First-principles data

With RPBE, we obtain for the rearranged defect that replaces one Au with N in AlAu [P21/m, monoclinic] (beta = 92°) (remark: not checked against measurements; a lower pair with a displaced host atom isn't counted) a defect formation energy relative to the lowest-energy N site at the Au-rich limit where a native defect becomes spontaneous of 0.00 eV, a defect formation energy relative to the lowest-energy N site at the Al-rich limit where a native defect becomes spontaneous of 0.00 eV and a relative formation energy of N (most stable site = 0) at chemical potentials midway between the two limits of 0.00 eV.